First-principles data

[r2SCAN+rVV10] a shorted capacitor of wurtzite Al0.75Y0.25N (0001) between N-ended ZrN(111) electrodes, 8 cation planes thick, ordered alloy with zigzag chains of the rarer cation, rock-salt ZrN strained to fit the film, single domain (remark: not checked against measurements; an electrode reconstructed; an interface reacted): out-of-plane E-field in the film (negative if depolarizing) = -4.6 MV/cm
[TASK on r2SCAN+rVV10 geometries] a shorted capacitor of tetragonal (P4mm) PbZr0.5Ti0.5O3 (001) between Al(001) electrodes, 16 cation planes thick, ending in (Zr,Ti)O2 below and PbO above, ordered alloy, fcc Al strained to fit the film, abrupt single-domain model, polarized away from the top interface (remark: not checked against measurements): out-of-plane E-field in the film (negative if depolarizing) = -2.1 MV/cm